## dried a-SiO₂ slab with a free OH coverage of 1.4 nm⁻² and strained Si exposed at the surface, N atom (in C3H8N; bonded to 2 C, and to Si of the surface) of reacted Zr(NEtMe)4 (split into C9H24N3Zr (on O and Si) and C3H8N (on Si)), adsorbed at a surface density of 0.69 × 10¹⁴ per cm²
r²SCAN ΔSCF on r²SCAN+rVV10 geometries results
remark: its lab check passed, but had no case like this; one small patch, and a learned potential made the glass; the surface is metastable, as it has a lower form; other products may be lower
binding energy Eb of the nitrogen 1s level with respect to the vacuum level of the surface without adsorbates (calibrated to one measured line): 403.28 eV

## adsorbate-free β-Si₃N₄(0001), N atom (bonded to 2 C and Si, and to Si of the surface) of intact adsorbed SiMe3(NMe2), adsorbed at a surface density of 0.67 × 10¹⁴ per cm²
PBEsol ΔSCF on r²SCAN+rVV10 geometries results
remark: its lab check passed, but had no case like this; the surface is metastable, as it has a lower form; at best metastable, as a reacted form is lower
binding energy Eb of the nitrogen 1s level with respect to the vacuum level of the surface without adsorbates (calibrated to one measured line): 405.86 eV
binding energy offset of the nitrogen 1s photoemission peak from the substrate's own peak: 3.05 eV